Computed values

When the neutral Pb(S) defect (site 3 of 3) in triclinic Pb7S5Te2 [P-1, No. 2] (cell size N_atoms = 28) is calculated with PBEsol (remark: doubtful), the total spin magnetic moment of the cell is 0.396 μB and the max. atomic spin moment ms is 0.063 μB. We ran PBEsol on the neutral V(Sn) defect in hexagonal MoSn2 [P6222, No. 180] (cell size N_atoms = 27) (remark: doubtful) and found that its total spin magnetic moment of the cell is 0.326 μB and its max. atomic spin moment ms is 0.079 μB. We ran PBEsol on the neutral V(Cd) defect in tetragonal Mg2CdO3 [I4/mmm, No. 139] (cell size N_atoms = 30) (remark: doubtful: the moment doesn't fit the electron count, so bands are partly filled on this k-mesh) and found that its total spin magnetic moment of the cell is 0.964 μB and its max. atomic spin moment ms is 0.108 μB. We ran vdW-DF2 on N substituting for O (site 4 of 4) in LaYNb2O8 [C2] (1 in 16) and found that its total spin magnetic moment of the cell is 1 μB and its max. atomic spin moment ms is 0.706 μB. When the Se(N) defect (next to 6 Al) in cubic Al3GaN4 [Pm-3m, No. 221] (substituted fraction x = 1/16) is calculated with r2SCAN+D3(BJ) (remark: doubtful), the total spin magnetic moment of the cell is 0.344 μB and the max. atomic spin moment ms is 0.025 μB. When the neutral V(B) defect in monoclinic AlBN2 [Pm, No. 6] (cell size N_atoms = 32) is calculated with PBEsol, the total spin magnetic moment of the cell is 0.981 μB and the max. atomic spin moment ms is 0.212 μB. When a neutral Br vacancy in Ge3BrI5 [P3m1] (36-atom cell) is calculated with rVV10 (remark: doubtful: the moment doesn't fit the electron count, so bands are partly filled on this k-mesh), the total spin magnetic moment of the cell is 0.778 μB and the max. atomic spin moment ms is 0.108 μB. When Cu substituting for Ti in HfZr2TiO8 [Pm] (1 in 4) is calculated with vdW-DF-C09 (remark: doubtful), the total spin magnetic moment of the cell is 0.001 μB and the max. atomic spin moment ms is 0.000 μB. We ran PBEsol on the neutral V(Al) defect (site 1 of 2) in monoclinic ScGa3Al2N6 [Cm, No. 8] (cell size N_atoms = 36) and found that its total spin magnetic moment of the cell is 3.001 μB and its max. atomic spin moment ms is 0.486 μB. We ran rev-vdW-DF2 on the Bi(Se) defect (site 3 of 5) in trigonal W4S3Se5 [P3m1, No. 156] (substituted fraction x = 1/15) (remark: doubtful: the moment doesn't fit the electron count, so bands are partly filled on this k-mesh) and found that its total spin magnetic moment of the cell is 0.625 μB and its max. atomic spin moment ms is 0.106 μB. We ran PBEsol on the neutral V(As) defect in rhombohedral B2AsSb [R3m, No. 160] (cell size N_atoms = 28) and found that its total spin magnetic moment of the cell is 1 μB and its max. atomic spin moment ms is 0.147 μB. We ran PBEsol on the neutral V(Al) defect (site 5 of 6) in trigonal InAl3N4 [P3m1, No. 156] (cell size N_atoms = 48) (remark: doubtful: the moment doesn't fit the electron count, so bands are partly filled on this k-mesh) and found that its total spin magnetic moment of the cell is 2.833 μB and its max. atomic spin moment ms is 0.459 μB. When the neutral Ta(i) defect in rhombohedral Ba2LaTaO6 [R-3, No. 148] (cell size N_atoms = 30) is calculated with RPBE, the total spin magnetic moment of the cell is 1 μB and the max. atomic spin moment ms is 0.488 μB. When C substituting for N (site 1 of 2) in beta-Si3N4 [P63/m] (1 in 16) is calculated with vdW-DF-cx, the total spin magnetic moment of the cell is 1 μB and the max. atomic spin moment ms is 0.353 μB. When the neutral V(Ge) defect (site 1 of 3) in monoclinic Ge3Si3N8 [Pm, No. 6] (cell size N_atoms = 28) is calculated with LDA, the total spin magnetic moment of the cell is 3.936 μB and the max. atomic spin moment ms is 0.747 μB. We ran PBEsol on N substituting for O (3-fold site) in MgPbSn2O6 [R3] (1 in 18) and found that its total spin magnetic moment of the cell is 1 μB and its max. atomic spin moment ms is 0.369 μB.